| crystal | system | method | remark | shortest intracluster Ta–Ta distance [Å] | shortest interatomic distance to F in the surface [Å] | sum of the Bader charges of the cluster atoms [e] | net Hirshfeld spin moment of the cluster [μB] | cluster–support adhesion energy, E_adh (gas-phase cluster fixed in the adsorbed geometry as reference, positive for binding) [eV] |
|---|---|---|---|---|---|---|---|---|
| Ta_2 cluster on TiN(111) with F at 100% of the next-layer N sites | most stable structure found, including reactions with the surface | r2SCAN+rVV10 | it reacts with the surface, and a lower structure may well be missing; an idealized termination | 2.74 | 1.88 | 1.47 | 0.2 | 7.92 |